DFT results

Formula & Symmetry & System & Method & Result \\
\hline
Ta2CrFe3 & R-3m & neutral Cr vacancy, 24-atom cell & HSE06 hybrid DFT & DOS within ~0.4 eV of E$_F$ 0.431 states/eV per atom; spin polarisation near the Fermi level 21.28 %; total spin moment per cell 31.55 μ_B; max. atomic spin moment m$_s$ 2.976 μ_B \\
Ag2TeCl6 & R-3 & sheet, 2 layers & HSE06+D3(BJ) & conduction band minimum below the vacuum level 4.23 eV \\